First-principles data

Crystal & Symmetry & System & Theory & dNN(Cl–O) at q = +3 [Å] & dNN(Cl–O) at q = +1 [Å] & dNN(Cl–O) at q = -1 [Å] \\
\hline
monoclinic ZrO2 & P21/c & interstitial Cl & DFT-HSE06 & 1.81 & 1.85 & 2.46 \\